Simulation summary

Within TASK, V_Ge near the interface of HfO2/SiO2 on Si0.75Ge0.25(001) strained to Si (distance into Si0.75Ge0.25 from interface 4 of 4.5 Å, interface 4 being the lower (001) face of Si0.75Ge0.25 against SiO2, neighbours 1 Ge + 3 Si) (remark: one site in one model; one charge is only metastable; a nearby site is lower; a lower state of another sort isn't counted; not converged with the cell's size; the same calculation in HSE06 missed its lab check) is found to have an ε(+2/+1) − E_VBM, Si0.75Ge0.25 of -0.49 eV and an ε(+1/0) − E_VBM, Si0.75Ge0.25 of -0.04 eV.
An O atom (bonded to 2 In and 1 Ga; 3.54 Å from the defect) at an O vacancy holding one H (charge +1; as H on metal; the missing O was bonded to 1 In, 2 Ga and 1 Zn; nearest metals Ga at 1.9 Å, In at 2.4 Å, Zn at 2.5 Å, Ga at 2.6 Å and Ga at 3.5 Å) in amorphous 3:2:1 indium-gallium-zinc oxide was studied in r2SCAN (remark: such values missed their lab check; a learned potential made the glass), where its ¹⁷O quadrupole coupling C_Q (eQV_zz/h) equals 2.23 MHz and its η (EFG) equals 0.31.